Task: estimate the r2SCAN+rVV10//rev-vdW-DF2 result for the dissociation of adsorbed HCOOH into adsorbed COOH and H on (CH3)3CN-precovered Mo(110) (1.7 (CH3)3CN per nm²) (cell cross-section 1.75 nm^2) (remark: the same calculation in rev-vdW-DF2 missed its lab check on clean surfaces' barriers; any barrier to entering the layer is left out).
Answer: Ea,app (from the gas-phase reactant) -1.64 eV

Q: What does RPBE//rev-vdW-DF2 give for the reaction Ir(CH2CHCHCH2)(Cp)* → Ir(Cp)* + CH2CHCHCH2* on Ir(111) precovered with 7.4 O per nm² (cell cross-section 1.61 nm^2) (remark: DFT didn't follow the whole path)?
A: The Ea,app (from the gas-phase reactant) is 1.39 eV.

Q: What does r2SCAN+rVV10//rev-vdW-DF2 give for the reaction SiHCl3* → SiCl3* + H* on Co/Si-terminated CoSi(100) precovered with 1.9 (Cp) per nm² (1.56 nm² cell) (remark: the same calculation in rev-vdW-DF2 missed its lab check on clean surfaces' barriers; any barrier to entering the layer is left out; the slab's lower magnetic state isn't used)?
A: The Ea,app (from the gas-phase reactant) is -0.22 eV.

Q: What does optB88-vdW//rev-vdW-DF2 give for the reaction Ru(CH2CHCHCH2)(PhEt)* → Ru(PhEt)* + CH2CHCHCH2* on Ru(0001) precovered with 7.5 CO per nm² (1.59 nm² cell, PhEt: ethylbenzene) (remark: the same calculation in rev-vdW-DF2 missed its lab check on clean surfaces' barriers; a lower path may have been missed; only an estimate, as no saddle converged)?
A: The Ea,app (from the gas-phase reactant) is -0.42 eV.